Simulation summary

Formula, Symmetry, Functional, Remark, Alloy formation enthalpy from the Fd-3m parent compounds TaCr2 and NbCr2 [meV atom⁻¹]
Ta3NbCr8, P-4m2, r²SCAN+rVV10, doubtful: it includes the strain energy of another functional's geometry, 0.075